Simulation summary

* SrLaAgSe3 [P21/m], (100) surface, 22.9 Å film: DFT-r2SCAN surface energy 0.7 J/m²
* tetragonal TaPd₅Zn₄ (1 1 0) [P4/mmm], 6.0 Å thick film: DFT-PBEsol surface energy 1.8 J/m²
* monoclinic RhAg₂F₈ (1 0 0) [C2/m], 9.6 Å thick film: r2SCAN-L (remark: doubtful: it includes the strain energy of another functional's geometry) surface energy 0.2 J/m²
* rhombohedral IrCu₃ (112̄0) [R3̄m], 3.9 Å thick film: MACE-MPA-0 (machine-learned potential) surface energy 1.8 J/m²
* cubic ScHfRhCo (1 1 0) [F4̄3m], 6.7 Å thick film: MACE-MPA-0 (machine-learned potential) surface energy 1.6 J/m²
* YbIn3 [Pm-3m], (111) surface, 13.2 Å film: r2SCAN+SOC surface energy 0.8 J/m²
* tetragonal Ta₈Ru (1 1 0) [I4/mmm], 13.8 Å thick film: r2SCAN+SOC (remark: doubtful: it includes the strain energy of another functional's geometry) surface energy 2.8 J/m²
* cubic UCo (1 1 0) [I2₁3], 13.2 Å thick film: HISS (remark: doubtful: it includes the strain energy of another functional's geometry) surface energy 1.8 J/m²
* YNi2Sb2 [P4/nmm], (100) surface, 4.4 Å film: DFT-r2SCAN surface energy 0.7 J/m²
* tetragonal OsAl₂ (0 0 1) [I4/mmm], 8.3 Å thick film: DFT-PBEsol surface energy 2.2 J/m²
* tolovkite (IrSbS) [P2₁3], (0 0 1) surface plane, 12.1 Å thick film: HISS (remark: doubtful: it includes the strain energy of another functional's geometry) surface energy 1.4 J/m²
* monoclinic Ti₄Mo (0 0 1) [P2₁/m], 8.0 Å thick film: EAM (force field) (remark: doubtful) surface energy 1.5 J/m²
* tetragonal CaZnGa₃ (1 0 0) [I4mm], 8.3 Å thick film: r2SCAN+SOC surface energy 0.9 J/m²
* HfZr5N5 [C2/m], (100) surface, 4.8 Å film: r2SCAN+SOC surface energy 3.0 J/m²
* rhombohedral Pt₂NiSi₄ (112̄0) [R3̄m], 5.7 Å thick film: HISS (remark: doubtful: it includes the strain energy of another functional's geometry) surface energy 1.5 J/m²
* tetragonal In₄GaAs₄Sb (1 0 0) [I4̄m2], 4.3 Å thick film: DFT-HSE06 (remark: doubtful: it includes the strain energy of another functional's geometry) surface energy 0.4 J/m²
* TiW [Cmme], (110) surface, 3.9 Å film: DFT-PBEsol surface energy 2.9 J/m²
* Sc3Se2S [Immm], (100) surface, 3.7 Å film: N12 (remark: doubtful: it includes the strain energy of another functional's geometry) surface energy 0.8 J/m²
* rhombohedral RuIr₄ (101̄1) [R3̄m], 4.7 Å thick film: DFT-HSE06 (remark: doubtful: it includes the strain energy of another functional's geometry) surface energy 3.2 J/m²
* tetragonal GaAl₄As₄Sb (1 0 0) [I4̄m2], 6.1 Å thick film: r2SCAN+rVV10 (remark: doubtful: it includes the strain energy of another functional's geometry) surface energy 0.9 J/m²
* tetragonal PtIn₅ (1 1 0) [I4/mcm], 7.0 Å thick film: vdW-DF-C09 (remark: doubtful: it includes the strain energy of another functional's geometry) surface energy 0.8 J/m²
* SrYAgSe3 [P21/m], (100) surface, 8.0 Å film: HSEsol (remark: doubtful: it includes the strain energy of another functional's geometry) surface energy 0.8 J/m²
* tetragonal BaHAt (1 0 0) [P4/nmm], 9.4 Å thick film: mBEEF (remark: doubtful: it includes the strain energy of another functional's geometry) surface energy 0.3 J/m²
* SrMg5In2 [Immm], (010) surface, 13.0 Å film: HSEsol (remark: doubtful: it includes the strain energy of another functional's geometry) surface energy 0.7 J/m²
* tetragonal HfPd₂Si₂ (1 0 0) [I4/mmm], 5.8 Å thick film: WC (remark: doubtful: it includes the strain energy of another functional's geometry) surface energy 2.0 J/m²
* Sr2IrZn [R3m], (11-20) surface, 15.1 Å film: r2SCAN+SOC (remark: doubtful: it includes the strain energy of another functional's geometry) surface energy 0.8 J/m²
* monoclinic Cu₅Ge (1 0 0) [C2/m], 15.3 Å thick film: r2SCAN+SOC (remark: doubtful: it includes the strain energy of another functional's geometry) surface energy 1.5 J/m²
* rhombohedral Mg₂Cd₃S₄Se (112̄0) [R3m], 4.1 Å thick film: DFT-r2SCAN surface energy 0.4 J/m²
* YO2 [C2/m], (010) surface, 7.4 Å film: DFT-HSE06 surface energy 1.4 J/m²
* TlInTiF6 [Cm], (010) surface, 9.1 Å film: DFT-HSE06 surface energy 0.1 J/m²
* monoclinic AgHg₂InS₄ (0 1 0) [Cm], 4.1 Å thick film: DFT (LDA) (remark: doubtful: it includes the strain energy of another functional's geometry) surface energy 0.4 J/m²
* tetragonal La₂Pd₂Te (1 0 0) [P4/mbm], 11.7 Å thick film: DFT-r2SCAN (remark: doubtful: it includes the strain energy of another functional's geometry) surface energy 1.0 J/m²